Calculated properties

r2SCAN+rVV10 gives Cs6HI2Cl3 [C2/m, no. 12] an atomic volume of 45.5 Å^3/atom.

r2SCAN predicts that TcLiF5 [C2/c, no. 15] has a site-averaged Tc spin moment (incl. induced contributions) of 3 μB.

r2SCAN gives Pd2LaGeSi [I4mm, no. 107] an optical dielectric constant (real part, 633 nm) of -1.9 and an absorptive part ε2 of the complex permittivity for 633 nm light of 7.7.

r2SCAN+rVV10 gives C8H8ClN3S [P-1, no. 2] a principal EFG component Vzz at the S site of 21.5 ×10²¹ V/m², an EFG asymmetry parameter η at the S site of 0.43, a magnitude of the S quadrupole coupling constant of 36.0 MHz, a highest S NQR frequency of 18.6 MHz, a principal EFG component Vzz at the Cl site of 34.4 ×10²¹ V/m² and an EFG asymmetry parameter η at the Cl site of 0.12.

r2SCAN gives Sc3TlN2 [P63/mmc, no. 194] a spectral reflectance R(λ) at 450 nm of 31 %, a spectral reflectance R(λ) at 550 nm of 50 %, a spectral reflectance R(λ) at 633 nm of 53 % and a spectral reflectance R(λ) at 650 nm of 53 %.

r2SCAN shifted to the HSE06 gap gives Ca3Ga3SbSi2O14 [P321] an ordinary refractive index at 589 nm of 1.75 and an index of refraction along c at a wavelength of 589 nm of 1.77.

r2SCAN+rVV10 predicts that C5H8BF3N2 [P21/m] has an electron DOS mass mde of 3.0 m0, an effective density of states for electrons at T = 300 K of 1.3e+20 cm^-3, an energy separation between the two lowest conduction bands of 0.53 eV, an effective hole mass of 3.1 m0, a mh* (DOS) of 7.4 m0 and a NV (300 K) of 5.1e+20 cm^-3.

r2SCAN predicts that PdYB4 [I4/mmm, no. 139] has an optical absorption per unit volume of a small spherical particle in water between 400 and 700 nm of 19 μm²/μm³ and an optical absorption per unit volume of a small spherical particle in water between 700 and 1350 nm of 6.4 μm²/μm³.